Simulation summary

We ran r²SCAN+rVV10 on ordered In$_{0.75}$Ga$_{0.25}$Sb [No. 121] and found that its magnetization M is 0.0 μB/atom.
When CrAsSe$_3$ [No. 12] is calculated with r²SCAN+rVV10, the magnetization M is 0.6 μB/atom.
When Ba$_2$Cu$_7$(AsO$_4$)$_6$ [No. 2] is calculated with r²SCAN+U, the magnetization M is 0.0 μB/atom.
We ran r²SCAN+rVV10 on ordered CuIn$_{0.5}$Al$_{0.5}$Te$_2$ [No. 82] and found that its magnetization M is 0.0 μB/atom.
When CuMgV$_2$O$_7$ [No. 13] is calculated with r²SCAN+U, the magnetization M is 0.0 μB/atom.
When NbCrGe [No. 189] is calculated with GGA-PBEsol, the magnetization M is 0.0 μB/atom.
We ran HSE on Ca$_5$Bi$_6$O$_8$Cl$_{12}$ [No. 71] and found that its magnetization M is 0.0 μB/atom.
When Zr$_2$Se$_3$ [No. 148] is calculated with r²SCAN, the magnetization M is 0.0 μB/atom.
We ran r²SCAN on La$_4$ZnTe$_3$ [No. 65] and found that its magnetization M is 0.0 μB/atom.
When alpha-Mg3Bi2 [P-3m1] is calculated with r²SCAN, the magnetization M is 0.0 μB/atom.
When Ni$_2$FeSbO$_6$ [No. 146] is calculated with r²SCAN+U, the magnetization M is 0.1 μB/atom.
We ran r²SCAN+rVV10 on NaSbP$_2$S$_6$ [No. 4] and found that its magnetization M is 0.0 μB/atom.
When Na$_2$Cd$_2$TeO$_6$ [No. 12] is calculated with rev-vdW-DF2, the magnetization M is 0.0 μB/atom.
We ran r²SCAN+rVV10 on Cu2InAlSe2S2 [P1] and found that its magnetization M is 0.0 μB/atom.
We ran r²SCAN on La3Zn3Ga2 [Cmcm] and found that its magnetization M is 0.0 μB/atom.
We ran rev-vdW-DF2 on BaCu4As2 [R-3m] and found that its magnetization M is 0.0 μB/atom.
When Sr$_2$Ti$_3$O$_8$ [No. 65] is calculated with r²SCANh, the magnetization M is 0.0 μB/atom.
When Li$_2$PtIn [No. 216] is calculated with r²SCAN+rVV10, the magnetization M is 0.0 μB/atom.
We ran r²SCAN on MgZnPtO4 [Imma] and found that its magnetization M is 0.0 μB/atom.
We ran PBE0 on ZrGeO4 [I41/a] and found that its magnetization M is 0.0 μB/atom.
We ran rev-vdW-DF2 on Mg2Ga2Te5 [P-3m1] and found that its magnetization M is 0.0 μB/atom.
We ran r²SCAN on Hf$_2$Ge [No. 140] and found that its magnetization M is 0.0 μB/atom.
When FeIrO4 [P2/c] is calculated with r²SCAN, the magnetization M is 0.5 μB/atom.
We ran r²SCAN on MoMn$_2$B$_4$ [No. 71] and found that its magnetization M is 0.6 μB/atom.